Calculated properties

[HSE06 hybrid DFT] TiEuO3Cl, slab cut parallel to the (100) plane, ca. 9 Å thick: ionisation energy = 7.01 eV
[DFT (PBEsol)] CdZn3S4 [Cm], (010) surface, 5.8 Å film: ionisation energy = 6.15 eV
[DFT (PBEsol)] ordered Ga0.5Al0.5As0.5Sb0.5 [R3m], (11-20) face, 8.4 Å thin film: ionisation energy = 4.91 eV
[vdW-DF-C09] B5SbAs4 [R3m], (11-20) face, 3.4 Å thin film: ionisation energy = 5.38 eV